Na₂WF₇ in C2/c by r2SCAN+U => ⟨V_Bader⟩(Na) 8.7 Å^3, ⟨V_Bader⟩(W) 9.1 Å^3, ⟨V_Bader⟩(F) 14.4 Å^3
Bi₂OS₂ in Cmc2₁ by DFT (r2SCAN) => C44 22.4 GPa, C55 27.7 GPa, C66 33.5 GPa